First-principles data

Calculations on orthorhombic Na2 S2 Zn1 [Ibam, No. 72] (temperature: 300, bands: hse06, carriers: holes, doping: 19) with strained cells' levels (r²SCAN, without spin-orbit coupling) yield a hole deformation potential Ξ_h of 0.9 eV.

With strained cells' levels (r²SCAN, without spin-orbit coupling), we obtain for orthorhombic Be4 Se5 Zn1 [Imm2, No. 44] (temperature: 300, bands: hse06, carriers: holes, doping: 19) a hole deformation potential Ξ_h of 3.0 eV.

Calculations on LiBiTe2 [R-3m] (temperature: 300, carriers: holes, doping: 19) with DFT (r2SCAN) yield a hole deformation potential Ξ_h of 1.7 eV and an ε_∞ used in AMSET of 14.4.

Calculations on hexagonal H1 Te1 Y1 [P-6m2, No. 187] (temperature: 300, carriers: holes, doping: 19) with DFT (r2SCAN) yield a hole deformation potential Ξ_h of 1.8 eV, an ε_∞ used in AMSET of 9.5, a total (electronic + ionic) dielectric constant passed to AMSET of 15.6, a ħω_po of 40 meV and a P-wave modulus M as provided to AMSET of 146 GPa.

With strained cells' levels (r²SCAN, without spin-orbit coupling), we obtain for rhombohedral ordered Mg0.5Hg0.5O [R-3m, No. 166] (temperature: 300, bands: hse06, carriers: holes, doping: 19) a hole deformation potential Ξ_h of 1.1 eV.

Calculations on AgI-IV with strained cells' levels (r²SCAN, without spin-orbit coupling) yield a hole deformation potential Ξ_h of 3.3 eV.

Calculations on rhombohedral Ca2 Li2 Se3 [R-3m, No. 166] (temperature: 300, bands: hse06, carriers: holes, doping: 19) with strained cells' levels (r²SCAN, without spin-orbit coupling) yield a hole deformation potential Ξ_h of 2.4 eV.

With strained cells' levels (r²SCAN, without spin-orbit coupling), we obtain for Pb4ZrTi3O12 [I4mm] (temperature: 300, bands: hse06, carriers: holes, doping: 19) a hole deformation potential Ξ_h of 2.0 eV.